Calculated properties

| crystal | symmetry | case | theory | remark | result | expt. |
|---|---|---|---|---|---|---|
| CV2 | P-3m1 | +1.5% biaxial strain in the (0001) plane | PBEsol | - | perpendicular strain ε⊥ along the (0001) normal -0.672 % | - |
| F6Mg2RbTl | P4/mmm | - | LDA | doubtful | hole conductivity effective mass (directional harmonic mean) 1.359 m_e | - |
| Al6AsP5 | P3m1 | +1% biaxial strain in the (0001) plane | PBEsol | - | cell length a 3.932 Å; lattice constant c 18.96 Å; theoretical density 2.561 g/cc; average nearest-neighbor distance ⟨dNN⟩ 2.378 Å; shortest center-to-vertex distance in the Al coordination polyhedron 2.369 Å; maximum first-shell bond length around aluminum 2.455 Å | - |
| Al2LiRh | Fm-3m | -1% biaxial strain in the (001) plane | PBEsol | - | theoretical energy band gap 0.00 eV | - |
| ordered Sn0.25Ge0.75O2 | C2/m | - | LDA | - | average volume per atom 9.8 A^3/atom | - |
| LuO3V | Imma | - | PBEsol | - | theoretical energy band gap 0.00 eV | - |
| ordered Ga0.5Al0.5As0.5Sb0.5 | R3m | - | PET-MAD-S 1.6+D3(BJ) (machine-learned potential) | without LO-TO splitting | highest optical phonon frequency at Γ 333 1/cm | - |
| LaIr3Si2 | P6/mmm | - | RPBE | doubtful: it includes the strain energy of another functional's geometry | heat of formation -0.90 eV/atom | - |
| CaGa2P2 | P63/mmc | - | PBE | - | frequency of the lowest Γ-point optical mode (negative values denote imaginary frequencies) 55.59 1/cm | - |
| ordered AlP0.75As0.25 | Amm2 | -1% biaxial strain in the (001) plane | GLLB-SC | - | conduction-band effective mass 0.32 m_e | - |
| Cd3Na2Te4 | P-43m | - | WC | - | hole conductivity effective mass (directional harmonic mean) 0.252 m_e | - |
| AgInLi4Si2 | R-3m | - | TPSS | - | electronic density of states near the Fermi level (within about 0.2 eV) 0.317 states/eV per atom | - |
| SiGe | Ama2 | - | GFN1-xTB (tight binding) | - | average volume per atom 23.1 A^3/atom | - |
| ordered WS0.25Se1.5Te0.25 | Cm | - | optB88-vdW | - | hole conductivity effective mass (directional harmonic mean) 0.897 m_e | - |
| Cu | - | - | PBEsol | - | theoretical density 9.306 g/cc; average nearest-neighbor distance ⟨dNN⟩ 2.522 Å; cell length a 3.566 Å; closest interatomic contact involving copper 2.522 Å | density 8900 kg/m³ (300 K), a = 3.61 Å (fcc, 298 K) |
| W3MoS4Se4 | Cm | -0.8% biaxial strain in the (100) plane | PBE+D3(BJ) | - | maximum first-shell bond length around sulfur 2.402 Å; perpendicular strain ε⊥ along the (100) normal 0.301 % | - |